| formula | space group | case | method | result | experiment |
|---|---|---|---|---|---|
| tetragonal ordered Ge0.5Sn0.5Te | P4/mmm | - | LDA | elastic modulus C44 21.49 GPa; Poisson's ratio (Hill) 0.225; longitudinal wave speed cL in a polycrystal 4.021 km/s; aggregate shear-wave velocity VS 2.396 km/s; Debye temperature from elastic constants 258.5 K | - |
| rhombohedral KLuTe2 | R-3m | at the lattice parameters of KGdTe2 | PBEsol | elastic modulus C33 41.31 GPa; elastic modulus C44 17.01 GPa; Poisson's ratio (Hill) 0.218; longitudinal wave speed cL in a polycrystal 2.927 km/s; aggregate shear-wave velocity VS 1.758 km/s; Debye temperature from elastic constants 177.2 K | - |
| zinc-blende ZnS | F-43m | - | CAM-B3LYP | calculated smallest valence-to-conduction band gap at the same k-point 6.120 eV | band gap 3.84 eV (β, zincblende) |
| cubic Cu3AsSe4 | P-43m | under uniaxial strain of -3% in the [001] direction, other dimensions fixed | vdW-DF-C09 | density of electronic states g(E) within roughly 0.2 eV on either side of the Fermi level 0.447 states/eV per atom; strain energy 5.266 meV/atom; axial stress under uniaxial loading (tensile positive) -2.695 GPa | - |
| orthorhombic CrMoPt2Ni12 | Cmmm | +4.5% shear, axes [001] and [010] | PBEsol | average nearest-neighbor distance 2.456 Å; smallest first-neighbour distance of chromium 2.480 Å; maximum distance from Cr to its first-shell neighbors 2.564 Å | - |
| Li2SnF6 | P321 | +2% biaxial strain in the (10-10) plane, other dimensions held | GW (G0W0 from PBEsol) | calculated band gap Eg 9.6 eV | - |
| orthorhombic IrAsTe | Pca21 | -0.75% uniaxial deformation along [010] | TASK | calculated smallest valence-to-conduction band gap at the same k-point 1.745 eV | - |
| D024 TiPt3 | - | (10-10) in-plane biaxial strain of +1.5%, no out-of-plane cell relaxation | r2SCAN | average nearest-neighbor distance 2.786 Å; smallest first-neighbour distance of titanium 2.788 Å; maximum distance from Ti to its first-shell neighbors 2.820 Å | - |
| CoNi2Cu3Sn6 | P3m1 | - | r2SCAN | atomic volume 18 A^3/atom | - |
| rhombohedral Y4HfZr3O14 | R-3m | under biaxial strain of -3% in the (0001) plane | vdW-DF-cx | calculated smallest valence-to-conduction band gap at the same k-point 2.714 eV | - |
| tetragonal ScCu4As2 | P42/mnm | - | r2SCAN | atomic volume 15 A^3/atom | - |
| Ru5Pt4 | I4/mmm | - | HSE06 | calculated band gap Eg 0.0 eV | - |